DFT results

Q: What does r2SCAN+rVV10 give for the etch step (*Si)2(*SiF)SiF + F(g) → (*Si)2SiF2 + *SiF (F• breaking the Si-Si dimer bond; doped with As; As in place of a subsurface Si, two bonds from the site) on Si(100)-(2×1) slab fully F-capped at the dimers, one F per dimer atom (1.18 nm² cell)?
A: The length of the new Si-F bond in the product is 1.58 Å.